WMoGe2Si2 (space group Cm, No. 8) (-1% biaxial strain in the (010) plane) was studied in BLYP, where its average DOS within approximately ±0.4 eV of the Fermi level equals 0.194 states/eV per atom. rutile vanadium(IV) oxide (space group P42/mnm, No. 136) (no spin) was studied in r2SCAN, where its average DOS within approximately ±0.4 eV of the Fermi level equals 0.740 states/eV per atom. Within r2SCAN, WTiRu2O8 (space group P2/m) (+0.75% uniaxial strain along [001]) is found to have an average DOS within approximately ±0.4 eV of the Fermi level of 0.514 states/eV per atom, a strain energy Es of 0.148 meV/atom and a uniaxial stress (tension positive) of 0.933 GPa. MoCrB4 (space group P6/mmm, No. 191) was studied in PBE, where its average DOS within approximately ±0.4 eV of the Fermi level equals 0.452 states/eV per atom and its largest single-site spin moment (m_max) equals 1.940 μB.